Calculated properties

formula	symmetry	case	functional	remark	result
EtSH adsorbed on bare Si(111), with adatoms and rest atoms (2×2)	-	associative (non-dissociative) adsorption at 0.65 nm⁻²	r2SCAN+rVV10	at best metastable, as a reacted form is lower in r2SCAN+rVV10	total Bader charge summed over the adsorbate atoms, net of nuclear charge 0.12 e; vacuum-level change caused by the adsorbate -0.94 eV
Ta(110) (clean surface)	-	surface Ta atom (bonded to H and 10 Ta, and to 2 C of the adsorbate; 0.1 Å above the adsorbate-free surface's top heavy atom; one of 2 alike) beside reacted GaEt3 (split into C2H5Ga (on Ta), C2H5 (on Ta), C2H4 (on Ta) and H (on Ta)), adsorbed at an areal density of 0.81/nm²	r2SCAN on r2SCAN+rVV10 geometries	other products may be lower	net Bader charge of the tantalum atom in the ground state 0.50 e; final-state Bader charge of Ta, including the core-hole charge -0.22 e; peak-to-peak variation of the initial-state tantalum 4f7/2 shift among like atoms 0.14 eV
amorphous In-Ga-Zn oxide (In:Ga:Zn = 1:3:2)	-	O atom (bonded to 1 In and 2 Ga; to 1 In, 2 Ga and 1 Zn without the defect; 3.78 Å from the defect) at an O vacancy with one H 3.9 Å away (charge -1; as H on metal; the missing O was bonded to 2 Ga and 1 Zn; the metals nearest to the vacant site are Zn at 1.2 Å, Ga at 1.8 Å, Ga at 2.2 Å, Zn at 3.1 Å and Zn at 3.6 Å)	DFT (r2SCAN)	not checked against measurements; a learned potential made the glass; metals trap two of the electrons, and in HSE06 such forms are almost never as stable as charge +1; includes a lasting rearrangement of the glass; without the cell's charged background, about 0.2 eV higher per unit of positive charge; with the core hole its sign may differ	initial-state ΔBE(O 1s) vs. the O mean in the defect-free film -0.59 eV; initial-state O 1s core-level shift (CLS) from the same atom's binding energy in the pristine structure -0.32 eV
amorphous In-Ga-O with In:Ga = 1:5	-	Ga atom (bonded to 4 O at 1.80 to 1.91 Å), pristine structure from quench run 4	DFT (r2SCAN)	such values missed their lab check; a learned potential made the glass	⁷¹Ga quadrupolar coupling constant C_Q -16.9 MHz; asymmetry parameter η of the electric field gradient tensor 0.74
gaseous Gd(C10H10F7O2)3(bipy) (C10H10F7O2 has SMILES CC(C)(C)C(=O)C=C([O-])C(F)(F)C(F)(F)C(F)(F)F)	-	from the crystal structure (P21/c, Z = 4, primitive cell), Dy-analogue packing assumed (hypothetical)	rev-vdW-DF2	-	total dipole moment 9.00 D; mean Gd-O bond length 2.342 angstrom; mean Gd-N bond length 2.564 angstrom
[TiCl₃(OH)₂(H₂O)]²⁻(aq)	-	spin-1/2, in a distorted octahedral environment	B3LYP-D4/C-PCM with no outer waters	-	highest normal-mode frequency (harmonic) 3811 cm^-1
Al1 N1	-	Sc on the Al site adjacent to Si on the Al site, lowest-energy structure taken separately for each charge	hybrid DFT (HSE06)	not checked against measurements	change in defect formation energy at -1.5% volumetric strain under hydrostatic deformation, charge state 0 113 meV; change in defect formation energy at +1.5% volumetric strain under hydrostatic deformation, charge state 0 -111 meV; formation enthalpy change of the defect in charge state 0 with -2% equibiaxial strain in the (001) plane 238 meV; formation enthalpy change of the defect in charge state 0 with +2% equibiaxial strain in the (001) plane -293 meV; strain-induced shift in formation energy for the lowest-energy defect orientation, uniaxial stress along [100], -1% strain, q = 0 31 meV; strain-induced shift in formation energy for the lowest-energy defect orientation, uniaxial stress along [100], +1% strain, q = 0 -55 meV
hydroxylated α-Al₂O₃(0001) surface with 15.3 bridging OH groups per nm²	-	N atom (in a molecule with no bond to the surface; bonded to 2 C and Si; accepting an H bond from O; one of 2 alike) of intact adsorbed SiMe2(NMe2)2, adsorbed at an areal density of 0.73/nm²	r2SCAN on r2SCAN+rVV10 geometries	-	net Bader charge of the nitrogen atom in the ground state -1.51 e; final-state Bader charge of N, including the core-hole charge -1.32 e; Bader electron gain ΔN of the adsorbate in response to core ionization (overestimates the transferred charge) 0.08
GaN	P63mc	recoiling N atom, wurtzite structure, bonded to 4 Ga, 192-atom cell at 0 K, kicked along [0.45 -1 0.55 0.56], 32° from pointing at a bonded neighbour, on a line that passes 1.0 Å from the Ga atom 1.6 Å ahead, one trajectory after a recoil of 15.7 eV	PBEsol on r2SCAN geometries	not checked against measurements	stored defect energy after relaxation 6.79 eV
monoclinic Ga₂O₃	-	S on the O site adjacent to Zn on the Ga site, lowest-energy structure taken separately for each charge	DFT (r2SCAN)	not checked against measurements	relaxation volume at charge +3, Fermi level at the top of the valence band 18.6 Å^3; defect relaxation volume in charge state +3 at EF = E_CBM 40.2 Å^3; dE_f/dε_∥ ((001) biaxial strain, tension positive, charge state +3, EF = E_VBM) -88 meV/%; rate of change of formation energy with axial tensile strain, stress applied along [100] only, charge +3, electron chemical potential at the valence band maximum 80 meV/%
atomic I adsorbed on Si-terminated MnP-type RhSi(011) (axes b < a < c) precovered with 8.8 I per nm²	-	simulation cell of 1.58 nm² in the surface plane	RPBE//rev-vdW-DF2	the same calculation in rev-vdW-DF2 missed its lab check on clean surfaces; the layer rearranges into a higher form than its reference, and a lower one may exist	ΔE_ads (negative for stable adsorption) -0.01 eV; coverage-induced change in adsorption energy from the clean surface (positive if weaker) 1.90 eV
NiCl2 adsorbed on Al/Ni-terminated NiAl(110) precovered with 22.4 Ni per nm²	-	0.94 nm² cell	RPBE//rev-vdW-DF2	the same calculation in rev-vdW-DF2 missed its lab check on clean surfaces; the surface itself rearranges; the layer rearranges into a higher form than its reference, and a lower one may exist; an adsorbed state may be short-lived	ΔE_ads (negative for stable adsorption) -3.62 eV; coverage-induced change in adsorption energy from the clean surface (positive if weaker) -1.62 eV